{"compound": "orthorhombic Sr2LaCu2GaO7", "space_group": "Ima2", "system": "at 600 K", "method": "DFT-r2SCAN", "phonon thermal conductivity along the a axis [W/(m·K)]": 1.4, "κ_lat (b axis) [W/(m·K)]": 1.7, "lattice part of the thermal conductivity along c [W/(m·K)]": 2.1}
{"compound": "hexagonal Gd3CdAlS7 (gadolinium cadmium aluminum sulfide)", "space_group": "P63", "system": "at 300 K", "method": "DFT-r2SCAN", "κL [W/(m·K)]": 1.4, "kL (no isotope scattering) [W/(m·K)]": 1.5, "phonon thermal conductivity κph in grains of size 100 nm [W/(m·K)]": 1.1, "phononic thermal diffusivity [mm²/s]": 0.83, "heat capacity at constant volume (Cv) [MJ/(m³ K)]": 1.74, "heat-capacity-weighted relative anharmonic linewidth (% of phonon frequency)": 2.7}
{"compound": "Chevrel-phase Mo3S4", "system": "at 600 K", "method": "DFT-r2SCAN", "phonon thermal conductivity along the a axis [W/(m·K)]": 2.8, "κ_lat (b axis) [W/(m·K)]": 2.8, "lattice part of the thermal conductivity along c [W/(m·K)]": 2.8}
{"compound": "tetragonal Ba3GeS5", "space_group": "I4/mcm", "system": "at 300 K", "method": "r2SCAN+rVV10", "κL [W/(m·K)]": 0.78, "kL (no isotope scattering) [W/(m·K)]": 0.79, "phonon thermal conductivity κph in grains of size 100 nm [W/(m·K)]": 0.69, "phononic thermal diffusivity [mm²/s]": 0.55, "heat capacity at constant volume (Cv) [MJ/(m³ K)]": 1.43, "heat-capacity-weighted relative anharmonic linewidth (% of phonon frequency)": 5.4}
{"compound": "monoclinic Sr2Cu2HfS5 (strontium copper hafnium sulfide)", "space_group": "C2/m", "system": "at 300 K", "method": "DFT-r2SCAN", "phonon thermal conductivity along the a axis [W/(m·K)]": 1.2, "κ_lat (b axis) [W/(m·K)]": 2.9, "lattice part of the thermal conductivity along c [W/(m·K)]": 1.1}
{"compound": "monoclinic GdO2 (gadolinium oxide)", "space_group": "C2/m", "system": "at 600 K", "method": "DFT-r2SCAN", "phonon thermal conductivity along the a axis [W/(m·K)]": 6.1, "κ_lat (b axis) [W/(m·K)]": 5.9, "lattice part of the thermal conductivity along c [W/(m·K)]": 4.8}
{"compound": "cubic TiMnPtAl intermetallic", "space_group": "F-43m", "system": "at 600 K", "method": "DFT-r2SCAN", "κL [W/(m·K)]": 8.4, "kL (no isotope scattering) [W/(m·K)]": 8.5, "phonon thermal conductivity κph in grains of size 100 nm [W/(m·K)]": 5.7, "phononic thermal diffusivity [mm²/s]": 2.8, "heat capacity at constant volume (Cv) [MJ/(m³ K)]": 2.96, "heat-capacity-weighted relative anharmonic linewidth (% of phonon frequency)": 0.95}
{"compound": "rhombohedral CsHf2(PO4)3", "space_group": "R-3c", "system": "at 600 K", "method": "DFT-r2SCAN", "κL [W/(m·K)]": 1.2, "kL (no isotope scattering) [W/(m·K)]": 1.2, "phonon thermal conductivity κph in grains of size 100 nm [W/(m·K)]": 1.1, "phononic thermal diffusivity [mm²/s]": 0.51, "heat capacity at constant volume (Cv) [MJ/(m³ K)]": 2.44, "heat-capacity-weighted relative anharmonic linewidth (% of phonon frequency)": 5.4}